We ran HSE06 hybrid DFT on Sc3SbO7(001) surface (C2221, #20) (outermost layer Sc2O3, subsurface 2 O, from the bulk band edges) and found that its electron affinity is 0.7 eV.